Computed values

- Co4Ti3Fe in Im-3m: EAM (force field) lowest ω_opt(Γ) (< 0 if imaginary) 32.78 cm⁻¹